{"formula": "SnPtS2Se2", "sg": "Pm", "case": "sheet, 2 layers", "xc": "HSE06", "calculated band gap [eV]": 1.5}
{"formula": "Y3TlZnAsP3", "sg": "R3m", "xc": "HSE06@PBE", "calculated band gap [eV]": 1.4}
{"formula": "orthorhombic Ti3Sn", "xc": "LDA (VWN)", "calculated band gap [eV]": 0.0}
{"formula": "ordered Cd0.375Mg0.375Zn0.25S0.625Se0.375", "sg": "Cm", "xc": "HSE06@PBE", "calculated band gap [eV]": 2.5}
{"formula": "InBPAs(11-20) surface", "sg": "P3m1", "case": "slab thickness = 5.6 Å", "xc": "r²SCAN", "calculated band gap [eV]": 0.2}
{"formula": "wurtzite gallium(III) arsenide(11-20) surface", "case": "slab thickness = 8.0 Å", "xc": "GGA-PBEsol", "calculated band gap [eV]": 1.4, "measured": "bulk GaAs (zincblende, F-43m): band gap 1.43 eV"}
{"formula": "Li3AlGa2O6(100) surface", "sg": "C2/m", "case": "slab thickness = 4.2 Å", "xc": "PBE+D3(BJ)", "calculated band gap [eV]": 0.0}
{"formula": "Sr4Li4AlSn3", "sg": "P3m1", "xc": "GGA-PBEsol", "calculated band gap [eV]": 0.0}